Simulation summary

| Crystal | Functional | Remark | Result |
|---|---|---|---|
| elementary step MoHO2Cl* + H* → MoO2Cl* + H2* on Mo(110) | harmonic transition-state theory on r2SCAN+rVV10//rev-vdW-DF2 | the same calculation in rev-vdW-DF2 missed its lab check on barriers | common logarithm of the rate constant of the forward reaction in s⁻¹ per site, at 200 °C and unit coverages -0.4; common logarithm of the rate constant of the forward reaction in s⁻¹ per site, at 300 °C and unit coverages 2.1; common logarithm of the rate constant of the forward reaction in s⁻¹ per site, at 400 °C and unit coverages 3.8; 300 °C reverse rate constant per site at unit coverages, log10(k/s⁻¹) 9.3 |
| bond cleavage in cyclo[C(CCH)CCHCHCHCH]* yielding cyclo[CCCHCHCHCH]* and CHC* on the Ru(10-15) slab | harmonic transition-state theory on RPBE//rev-vdW-DF2 | - | 200 °C forward rate constant, log10(k/s⁻¹) -0.3; 300 °C forward rate constant, log10(k/s⁻¹) 2.1; 400 °C forward rate constant, log10(k/s⁻¹) 3.8; 300 °C reverse rate constant per site at unit coverages, log10(k/s⁻¹) -0.7 |
| surface dissociation step CCCC(ad) → 2 C2(ad) on iridium(111) | harmonic transition-state theory on RPBE//rev-vdW-DF2 | - | 200 °C forward rate constant, log10(k/s⁻¹) -0.4; 300 °C forward rate constant, log10(k/s⁻¹) 2.0; 400 °C forward rate constant, log10(k/s⁻¹) 3.7; 300 °C reverse rate constant per site at unit coverages, log10(k/s⁻¹) 2.2 |
| CCHCHCCHO* dissociation to CCHCHCCO* + H* at the (211) surface of rhodium | harmonic transition-state theory on optB88-vdW//rev-vdW-DF2 | the same calculation in rev-vdW-DF2 missed its lab check on barriers | 200 °C forward rate constant, log10(k/s⁻¹) 4.9; 300 °C forward rate constant, log10(k/s⁻¹) 6.4; 400 °C forward rate constant, log10(k/s⁻¹) 7.4; 300 °C reverse rate constant per site at unit coverages, log10(k/s⁻¹) 4.2 |
| surface decomposition of SiHBr3* to SiBr3* + H* on the Si termination of TiSi2(111) in the C54 phase | harmonic transition-state theory on RPBE//rev-vdW-DF2 | no saddle, as the path falls straight to the products; the reactant is unbound in this method, so this means little | 200 °C forward rate constant, log10(k/s⁻¹) 10.8; 300 °C forward rate constant, log10(k/s⁻¹) 11.1; 400 °C forward rate constant, log10(k/s⁻¹) 11.3 |
| CH3CHCH(ads) → CH3CCH(ads) + H(ads) on NiAl(110) with mixed Al/Ni termination | harmonic transition-state theory on r2SCAN+rVV10//rev-vdW-DF2 | the same calculation in rev-vdW-DF2 missed its lab check on barriers | 200 °C forward rate constant, log10(k/s⁻¹) 7.2; 300 °C forward rate constant, log10(k/s⁻¹) 8.2; 400 °C forward rate constant, log10(k/s⁻¹) 8.9; 300 °C reverse rate constant per site at unit coverages, log10(k/s⁻¹) 3.4 |
| CH2CH2I* dissociation to CH2CHI* + H* at the (111) surface of nickel | harmonic transition-state theory on RPBE//rev-vdW-DF2 | the path may rise further; only an estimate, as no saddle converged; a reactant or product has no intact minimum; further bonds break past the saddle | 200 °C forward rate constant, log10(k/s⁻¹) 12.0; 300 °C forward rate constant, log10(k/s⁻¹) 12.1; 400 °C forward rate constant, log10(k/s⁻¹) 12.1 |